The (110) surface of Ni8Cu (space group I4/mmm) (15.6 Å film) was studied in r2SCAN, where its surface formation energy equals 2.55 J m⁻².
Within HSE06, the (100) surface of CaRh2GaSi (space group I4mm) (8.2 Å film) (remark: doubtful: it includes the strain energy of another functional's geometry) is found to have a surface formation energy of 1.67 J m⁻².
A (010)-oriented surface of Sc2ZrNiAu2Al3 (space group No. 38) (t_film = 18.7 Å) was studied in r2SCAN, where its surface formation energy equals 1.74 J m⁻².
A (11-20)-oriented surface of AuAg3In (space group No. 160) (t_film = 8.9 Å) was studied in LDA (remark: doubtful: it includes the strain energy of another functional's geometry), where its surface formation energy equals 1.16 J m⁻².
Within PBEsol, the (010) surface of PtNi2Cu3 (space group Cm) (6.5 Å film) is found to have a surface formation energy of 2.24 J m⁻².
Within r²SCAN+SOC, a (100)-oriented surface of SrIr2SnSb (space group No. 129) (t_film = 8.8 Å) (remark: doubtful: it includes the strain energy of another functional's geometry) is found to have a surface formation energy of 0.93 J m⁻².
Within PET-MAD-S 1.6 (machine-learned potential), a (11-20)-oriented surface of Pd2AsTe (space group No. 187) (t_film = 6.0 Å) is found to have a surface formation energy of 0.60 J m⁻².
Within r²SCAN+D3(BJ), a (010)-oriented surface of Ag2CdSiSeTe3 (space group No. 8) (t_film = 4.4 Å) (remark: doubtful: it includes the strain energy of another functional's geometry) is found to have a surface formation energy of 0.42 J m⁻².
The (010) surface of Cu2GeS2Se (space group Imm2) (11.2 Å film) was studied in HISS (remark: doubtful: it includes the strain energy of another functional's geometry), where its surface formation energy equals 0.34 J m⁻².
Within HSE12s, a (010)-oriented surface of ZrPd2Si2 (space group No. 36) (t_film = 11.2 Å) (remark: doubtful: it includes the strain energy of another functional's geometry) is found to have a surface formation energy of 1.94 J m⁻².
A (001)-oriented surface of Ru2GeSi (space group No. 4) (t_film = 14.3 Å) was studied in PBEsol, where its surface formation energy equals 2.46 J m⁻².
Within PET-OMAD-S (machine-learned potential), the (11-20) surface of BaSrPt2Ga2 (space group P-3m1) (10.9 Å film) is found to have a surface formation energy of 0.81 J m⁻².
The (0001) surface of Co2Sn3 (space group P63/mmc) (12.6 Å film) was studied in SevenNet-l3i5 (machine-learned potential), where its surface formation energy equals 0.70 J m⁻².
A (11-20)-oriented surface of CsRhSe2 (space group No. 164) (t_film = 5.8 Å) was studied in vdW-DF2, where its surface formation energy equals 0.43 J m⁻².
The (010) surface of HfAu5 (space group Cmmm) (6.0 Å film) was studied in HISS (remark: doubtful: it includes the strain energy of another functional's geometry), where its surface formation energy equals 1.10 J m⁻².
Within r2SCAN, a (001)-oriented surface of stannous sulfide (space group No. 19) (t_film = 8.3 Å) (remark: doubtful: it includes the strain energy of another functional's geometry) is found to have a surface formation energy of 0.24 J m⁻².